First-principles data

Compound  Space group  System  Method  Remark  Result
niobium disilicide (NbSi2)  P6_222, No. 180  Ge solute, Δμi ≤ 0 and vacancy E_f ≥ 0 as the only bounds on the rich limits, no limits from other compounds  r2SCAN meta-GGA  not checked against measurements  equilibrium activation energy of diffusion as an interstitial, from its most stable site (Nb-rich) 4.93 eV; equilibrium activation energy of diffusion as an interstitial, from its most stable site (Si-rich) 4.13 eV
TaN  P-6m2  dissolved Zn, rich limits set by the pure elements or spontaneous vacancies, ignoring other compounds  optB86b-vdW on r²SCAN geometries  not checked against measurements  equilibrium activation energy of diffusion as an interstitial, from its most stable site (Ta-rich) 8.28 eV; equilibrium activation energy of diffusion as an interstitial, from its most stable site (N-rich) 10.95 eV
tantalum carbide (TaC)  Fm-3m, No. 225  Ir solute, Δμi ≤ 0 and vacancy E_f ≥ 0 as the only bounds on the rich limits, no limits from other compounds  RPBE on r²SCAN geometries  not checked against measurements  equilibrium activation energy of diffusion as an interstitial, from its most stable site (Ta-rich) 7.37 eV; equilibrium activation energy of diffusion as an interstitial, from its most stable site (C-rich) 7.78 eV
iridium monosilicide (IrSi)  Pnma, No. 62  Mo solute, Δμi ≤ 0 and vacancy E_f ≥ 0 as the only bounds on the rich limits, no limits from other compounds  optB86b-vdW on r²SCAN geometries  not checked against measurements  equilibrium activation energy of diffusion as an interstitial, from its most stable site (Ir-rich) 3.34 eV; equilibrium activation energy of diffusion as an interstitial, from its most stable site (Si-rich) 4.37 eV
HfB2  P6/mmm  dissolved Cr, rich limits set by the pure elements or spontaneous vacancies, ignoring other compounds  RPBE on r²SCAN geometries  not checked against measurements; may not be converged with the cell's size; this route is in doubt  equilibrium activation energy of diffusion as an interstitial, from its most stable site (Hf-rich) 8.31 eV; equilibrium activation energy of diffusion as an interstitial, from its most stable site (B-rich) 11.24 eV
zirconium diboride (ZrB2)  P6/mmm, No. 191  Sb solute, Δμi ≤ 0 and vacancy E_f ≥ 0 as the only bounds on the rich limits, no limits from other compounds  optB86b-vdW on r²SCAN geometries  not checked against measurements; may not be converged with the cell's size; this route is in doubt  equilibrium activation energy of diffusion as an interstitial, from its most stable site (Zr-rich) 9.93 eV; equilibrium activation energy of diffusion as an interstitial, from its most stable site (B-rich) 11.54 eV
palladium silicide (Pd2Si)  P-62m, No. 189  Be solute, Δμi ≤ 0 and vacancy E_f ≥ 0 as the only bounds on the rich limits, no limits from other compounds  optB86b-vdW on r²SCAN geometries  not checked against measurements  equilibrium activation energy of diffusion as an interstitial, from its most stable site (Pd-rich) 2.87 eV; equilibrium activation energy of diffusion as an interstitial, from its most stable site (Si-rich) 1.67 eV
tungsten disilicide (WSi2)  I4/mmm, No. 139  Re solute, Δμi ≤ 0 and vacancy E_f ≥ 0 as the only bounds on the rich limits, no limits from other compounds  PBEsol on r²SCAN geometries  not checked against measurements; may not be converged with the cell's size; this route is in doubt  equilibrium activation energy of diffusion as an interstitial, from its most stable site (W-rich) 9.45 eV; equilibrium activation energy of diffusion as an interstitial, from its most stable site (Si-rich) 10.78 eV
ditungsten carbide (W2C)  P-31m, No. 162  Sn solute, Δμi ≤ 0 and vacancy E_f ≥ 0 as the only bounds on the rich limits, no limits from other compounds  optB86b-vdW on r²SCAN geometries  not checked against measurements; a lower, disordered structure isn't counted; this route is in doubt  equilibrium activation energy of diffusion as an interstitial, from its most stable site (W-rich) 5.40 eV; equilibrium activation energy of diffusion as an interstitial, from its most stable site (C-rich) 5.48 eV
tungsten mononitride (WN)  Pm-3m, No. 221  Cd solute, Δμi ≤ 0 and vacancy E_f ≥ 0 as the only bounds on the rich limits, no limits from other compounds  RPBE on r²SCAN geometries  not checked against measurements  equilibrium activation energy of diffusion as an interstitial, from its most stable site (W-rich) 5.14 eV; equilibrium activation energy of diffusion as an interstitial, from its most stable site (N-rich) 5.61 eV
Ta  P42/mnm  dissolved Mn  PBEsol on r²SCAN geometries  the same calculation in r2SCAN missed its lab check  equilibrium activation energy of diffusion as an interstitial, from its most stable site 3.01 eV
Nb4N3  I4/mmm, No. 139  Ge solute, Δμi ≤ 0 and vacancy E_f ≥ 0 as the only bounds on the rich limits, no limits from other compounds  RPBE on r²SCAN geometries  not checked against measurements; this route is in doubt  equilibrium activation energy of diffusion as an interstitial, from its most stable site (Nb-rich) 4.68 eV; equilibrium activation energy of diffusion as an interstitial, from its most stable site (N-rich) 6.05 eV